{"formula": "gaseous Mo(MeCp)(NO)", "case": "name: (methylcyclopentadienyl)(nitrosyl)molybdenum", "xc": "ωB97M-V//ωB97X-D3(BJ)", "remark": "a ground state's spin is unsure", "energy of the optimised anion relative to the vertically formed anion [eV]": -0.21}
{"formula": "gaseous Ir(dmae)", "case": "name: (2-dimethylaminoethoxo)iridium", "xc": "ωB97M-V//ωB97X-D3(BJ)", "remark": "a ground state's spin is unsure", "energy of the optimised anion relative to the vertically formed anion [eV]": -0.46}
{"formula": "gaseous TiOI", "case": "name: iodooxotitanium", "xc": "ωB97M-V//ωB97X-D3(BJ)", "remark": "not a one-electron transition, so may not be a spectrum's first strong band", "energy of the optimised anion relative to the vertically formed anion [eV]": -0.14}
{"formula": "gaseous WOCl4(SMe2)", "case": "name: tetrachloro(dimethyl sulfide)oxotungsten", "xc": "ωB97M-V//ωB97X-D3(BJ)", "energy of the optimised anion relative to the vertically formed anion [eV]": -0.27}
{"formula": "gaseous Ru(OH)3", "case": "name: trihydroxoruthenium", "xc": "ωB97M-V//ωB97X-D3(BJ)", "remark": "a ground state's spin is unsure", "energy of the optimised anion relative to the vertically formed anion [eV]": -0.16}
{"formula": "gaseous Cu(allyl)2", "case": "name: bis(allyl)copper", "xc": "ωB97M-V//ωB97X-D3(BJ)", "energy of the relaxed, rearranged anion relative to the anion at the neutral geometry [eV]": -1.24}
{"formula": "gaseous AsBr2", "case": "name: arsenic dibromide", "xc": "ωB97M-V//ωB97X-D3(BJ)", "remark": "a ground state's spin is unsure", "energy of the optimised anion relative to the vertically formed anion [eV]": -0.18}
{"formula": "gaseous CoOBr2", "case": "name: dibromooxocobalt", "xc": "ωB97M-V//ωB97X-D3(BJ)", "energy of the optimised anion relative to the vertically formed anion [eV]": -0.61}
{"formula": "gaseous Mo(CNMe)", "case": "name: (methyl isocyanide)molybdenum", "xc": "ωB97M-V//ωB97X-D3(BJ)", "remark": "a ground state's spin is unsure; spin-contaminated", "energy of the optimised anion relative to the vertically formed anion [eV]": -0.03}
{"formula": "gaseous MoO2Cl(NEt2)", "case": "name: chloro(diethylamido)dioxomolybdenum", "xc": "ωB97M-V//ωB97X-D3(BJ)", "energy of the optimised anion relative to the vertically formed anion [eV]": -0.93}
{"formula": "gaseous CrO2(OH)", "case": "name: hydroxodioxochromium", "xc": "ωB97M-V//ωB97X-D3(BJ)", "remark": "spin-contaminated", "energy of the optimised anion relative to the vertically formed anion [eV]": -0.45}
{"formula": "gaseous TiF4(CO)", "case": "name: carbonyltetrafluorotitanium", "xc": "ωB97M-V//ωB97X-D3(BJ)", "energy of the optimised anion relative to the vertically formed anion [eV]": -0.94}
{"formula": "gaseous IrHCl", "case": "name: chlorohydridoiridium", "xc": "ωB97M-V//ωB97X-D3(BJ)", "remark": "not a one-electron transition, so may not be a spectrum's first strong band", "energy of the optimised anion relative to the vertically formed anion [eV]": -0.79}
{"formula": "gaseous WF5(OtBu)", "case": "name: (tert-butoxo)pentafluorotungsten", "xc": "ωB97M-V//ωB97X-D3(BJ)", "energy of the optimised anion relative to the vertically formed anion [eV]": -0.55}
{"formula": "gaseous TaHCl2", "case": "name: dichlorohydridotantalum", "xc": "ωB97M-V//ωB97X-D3(BJ)", "remark": "a ground state's spin is unsure", "energy of the optimised anion relative to the vertically formed anion [eV]": -0.15}
{"formula": "gaseous MnI(CO)4", "case": "name: tetracarbonyliodomanganese", "xc": "ωB97M-V//ωB97X-D3(BJ)", "energy of the optimised anion relative to the vertically formed anion [eV]": -0.27}